When the (010) surface of Ba2Se3 in P-1 (9.8 Å film) is calculated with HISS, the ionization energy is 4.49 eV.
When a (010) slab of Zn<sub>3</sub>MgSeTe<sub>3</sub> in Cm (8.5 Å thin film) is calculated with DFT-PBEsol, the CBM depth below vacuum is 3.48 eV.
When the (100) surface of CaRuCuSi2 in I-4m2 (8.0 Å film) is calculated with hybrid DFT (HSE06), the computed bandgap energy is 0.00 eV.
When 2H-WTe2 in P63/mmc is calculated with hybrid DFT (HSE06), the computed bandgap energy is 1.24 eV. When WTe2 (1T') is measured, the band gap is 0.06 eV (monolayer, film, epitaxial, approximate, spin-orbit gap, STS and ARPES).
We ran PET-OMAD-S (machine-learned potential) on a neutral Ge-site vacancy (site 3 of 3) in Al<sub>3</sub>MgBa<sub>2</sub>Ge<sub>4</sub> in P-4m2 (30-atom host supercell, chemical potentials taken from the elemental phases) and found that its E<sub>f</sub> is 1.97 eV.
We ran r2SCAN+D3(BJ) on a (010) slab of HgCd<sub>2</sub>S<sub>2</sub>Se in Imm2 (6.3 Å thin film) and found that its CBM depth below vacuum is 4.22 eV.
We ran r2SCAN+D3(BJ) on substitutional Zn on the Si site in CdI2-type SiS<sub>2</sub> (sublattice concentration 1/9) and found that its lattice parameter along the a axis is 3.279 Å, its cell length c is 5.824 Å, its ⟨d<sub>NN</sub>⟩ (dopant site, 6-fold coordination) is 2.419 Å and its ΔV/V (per-atom volumes) is 0.179 %.
We ran DFT (r2SCAN) on a neutral Pd-on-Sn antisite in ZrPdSn in P63/mmc (36-atom cell, from the pure elements) and found that its E<sub>f</sub> is -0.20 eV.
When Zn<sub>4</sub>Sc<sub>5</sub>La in P4/mmm is calculated with DFT-PBEsol, the stiffness matrix element C33 is 81.37 GPa, the stiffness matrix element C44 is 53.33 GPa, the Poisson's ratio (Hill) is 0.251, the polycrystalline P-wave velocity is 4.743 km/s, the transverse wave speed c<sub>T</sub> in a polycrystalline solid is 2.736 km/s and the Debye temperature Θ<sub>D</sub> from the average sound velocity is 332.5 K.
When a neutral La vacancy in Ca2La3Sn3 in P63/mcm (32-atom cell) is calculated with DFT (r2SCAN), the mean radial displacement of the defect's first coordination shell (positive outward) is 0.049 Å and the maximum host-atom displacement is 0.315 Å.
When a (101) slab of FeHf<sub>4</sub>Si in P4/mcc (8.2 Å thin film) is calculated with DFT (LDA), the density of states N(E) averaged over approximately E<sub>F</sub> ± 0.2 eV is 1.120 states/eV per atom.
We ran hybrid DFT (HSE06) on a neutral H interstitial defect in In<sub>5</sub>RhSc in P4/mmm (28-atom host supercell, chemical potentials taken from the elemental phases) (remark: doubtful: it includes the strain energy of another functional's geometry) and found that its E<sub>f</sub> is 0.57 eV.
We ran r2SCAN+SOC on Hf<sub>2</sub>ScSi<sub>2</sub> in P4/mbm and found that its density of states N(E) averaged over approximately E<sub>F</sub> ± 0.2 eV is 0.839 states/eV per atom.
We ran DFT-PBEsol on Al substituting for B in BaAg2BSe4 in I-42m (1 in 4) and found that its density of states N(E) averaged over approximately E<sub>F</sub> ± 0.4 eV is 0.330 states/eV per atom.
When a neutral Ga-on-Rh antisite in Ir2RhGa4 in I4/mmm (28-atom cell, from the pure elements) is calculated with DFT (r2SCAN), the E<sub>f</sub> is 2.57 eV.
When Eu<sub>2</sub>CN<sub>2</sub>Cl<sub>2</sub> in C2/m is calculated with TASK, the net spin moment is 2.00 Bohr magnetons per atom.